First-principles data

Li3Ni2SbO6 (C2/m) by r²SCAN+U => mean Bader charge (Li) 0.91 e, mean Bader charge (Ni) 1.28 e, mean Bader charge (Sb) 2.99 e, mean Bader charge (O) -1.38 e
Y3Ni2Si2 (Immm) by r²SCAN => mean Bader charge (Y) 1.65 e, mean Bader charge (Ni) -1.04 e, mean Bader charge (Si) -1.43 e
RaVF6 (C2/m) by r²SCAN+U => mean Bader charge (Ra) 1.82 e, mean Bader charge (V) 2.44 e, mean Bader charge (F) -0.71 e
GaZn3Sr2 (Fmmm) by r²SCAN => mean Bader charge (Sr) 1.36 e, mean Bader charge (Zn) -0.60 e, mean Bader charge (Ga) -0.91 e
Pt8PdSr3 (R-3m) by r²SCAN => mean Bader charge (Sr) 1.41 e, mean Bader charge (Pd) -0.37 e, mean Bader charge (Pt) -0.48 e
CaZrNi2 (P4/mmm) by r²SCAN => mean Bader charge (Ca) 1.27 e, mean Bader charge (Zr) 1.41 e, mean Bader charge (Ni) -1.34 e
PdNbZr (P4/nmm) by r²SCAN => mean Bader charge (Zr) 1.36 e, mean Bader charge (Nb) -0.31 e, mean Bader charge (Pd) -1.05 e
IrSbAs (P21/c) by r²SCAN => mean Bader charge (Ir) -0.56 e, mean Bader charge (Sb) 0.57 e, mean Bader charge (As) -0.01 e
CuInO5P (Pnma) by r²SCAN => mean Bader charge (Cu) 1.23 e, mean Bader charge (In) 2.07 e, mean Bader charge (P) 3.89 e, mean Bader charge (O) -1.44 e
Al2Ca3Ge4 (C2/m) by r²SCAN => mean Bader charge (Ca) 1.38 e, mean Bader charge (Al) 1.59 e, mean Bader charge (Ge) -1.83 e
Cr3CoB3 (Cmcm) by r²SCAN => mean Bader charge (Cr) 0.89 e, mean Bader charge (Co) -0.38 e, mean Bader charge (B) -0.77 e
AgRuF5 (C2/c) by r²SCAN => mean Bader charge (Ag) 0.90 e, mean Bader charge (Ru) 2.18 e, mean Bader charge (F) -0.62 e
CrRbIO6 (C2) by r²SCAN => mean Bader charge (Rb) 0.92 e, mean Bader charge (Cr) 2.06 e, mean Bader charge (I) 3.56 e, mean Bader charge (O) -1.09 e
NpCu2Li2Se4 (C2/m) by r²SCAN => mean Bader charge (Li) 0.91 e, mean Bader charge (Cu) 0.34 e, mean Bader charge (Np) 1.83 e, mean Bader charge (Se) -1.08 e
Tl2YP2S7 (C2/c) by r²SCAN+rVV10 => mean Bader charge (Tl) 0.69 e, mean Bader charge (Y) 2.04 e, mean Bader charge (P) 1.51 e, mean Bader charge (S) -0.92 e
Zn4Au3Mn (I4/mmm) by r²SCAN => mean Bader charge (Mn) 0.70 e, mean Bader charge (Au) -0.79 e, mean Bader charge (Zn) 0.42 e
K3BiP2S8 (P212121) by r²SCAN+rVV10 => mean Bader charge (K) 0.85 e, mean Bader charge (Bi) 1.41 e, mean Bader charge (P) 1.71 e, mean Bader charge (S) -0.92 e
ScBaB12 (Fm-3m) by r²SCAN => mean Bader charge (Ba) 1.38 e, mean Bader charge (Sc) 1.79 e, mean Bader charge (B) -0.26 e
BaSrMg2F8 (I-4) by r²SCAN => mean Bader charge (Ba) 1.73 e, mean Bader charge (Sr) 1.74 e, mean Bader charge (Mg) 1.79 e, mean Bader charge (F) -0.88 e
OsErB2 (Pnma) by r²SCAN => mean Bader charge (Er) 1.61 e, mean Bader charge (Os) -0.55 e, mean Bader charge (B) -0.53 e
PdFe2TlBr8 (Cm) by r²SCAN+U+rVV10 => mean Bader charge (Tl) 0.73 e, mean Bader charge (Fe) 1.29 e, mean Bader charge (Pd) 0.66 e, mean Bader charge (Br) -0.50 e
Y5NiPb3 (P63/mcm) by r²SCAN => mean Bader charge (Y) 1.54 e, mean Bader charge (Ni) -1.66 e, mean Bader charge (Pb) -2.00 e
LaMnRhSi2 (I-4m2) by r²SCAN => mean Bader charge (La) 1.51 e, mean Bader charge (Mn) 0.50 e, mean Bader charge (Rh) -1.04 e, mean Bader charge (Si) -0.48 e
Ga2ZnAgMg (Cmcm) by r²SCAN => mean Bader charge (Mg) 1.56 e, mean Bader charge (Ag) -0.57 e, mean Bader charge (Zn) -0.64 e, mean Bader charge (Ga) -0.17 e
Cu2Lu (Imma) by r²SCAN => mean Bader charge (Lu) 1.57 e, mean Bader charge (Cu) -0.79 e
TlBiP2S6 (P21) by r²SCAN => mean Bader charge (Tl) 0.70 e, mean Bader charge (Bi) 1.43 e, mean Bader charge (P) 1.36 e, mean Bader charge (S) -0.81 e
Ag2CaSiTe4 (I-42m) by r²SCAN+rVV10 => mean Bader charge (Ag) 0.12 e, mean Bader charge (Ca) 1.51 e, mean Bader charge (Si) 0.98 e, mean Bader charge (Te) -0.68 e
Ti4Cr2In3C3 (C2/c) by r²SCAN => mean Bader charge (Ti) 1.50 e, mean Bader charge (Cr) 0.89 e, mean Bader charge (In) -0.65 e, mean Bader charge (C) -1.94 e
Ga3Zn4PdBa2 (P-4m2) by r²SCAN => mean Bader charge (Ba) 1.23 e, mean Bader charge (Pd) -0.70 e, mean Bader charge (Zn) -0.14 e, mean Bader charge (Ga) -0.40 e
CuTlNaI3 (P21/m) by r²SCAN+rVV10 => mean Bader charge (Na) 0.86 e, mean Bader charge (Tl) 0.60 e, mean Bader charge (Cu) 0.36 e, mean Bader charge (I) -0.61 e
C6H6Cl2CuN4 (P-1) by r²SCAN+rVV10 => mean Bader charge (Cu) 1.04 e, mean Bader charge (C) 0.22 e, mean Bader charge (N) -0.44 e, mean Bader charge (H) 0.11 e, mean Bader charge (Cl) -0.62 e
BaBiO(BO3) (C2/m) by r²SCAN => mean Bader charge (Ba) 1.66 e, mean Bader charge (Bi) 1.78 e, mean Bader charge (B) 2.39 e, mean Bader charge (O) -1.46 e